{"formula": "boron replacing germanium or silicon at the interface of CoSi₂(001) on Si₀.₅Ge₀.₅(001)", "case": "1.62×10¹⁴ cm⁻²", "xc": "r²SCAN", "remark": "another sort of site lies lower; the Fermi level reaches a band edge; an idealized interface; this method failed its lab check", "electron injection barrier at the contact [eV]": 0.65, "Schottky barrier height for holes [eV]": -0.05}
{"formula": "F-43m ZnTe(100) on F-43m AlSb(100), fit 2", "xc": "r2SCAN+rVV10 with dielectric-dependent hybrid r2SCAN band edges", "remark": "this method missed its lab check", "CBM of ZnTe relative to AlSb [eV]": 0.54}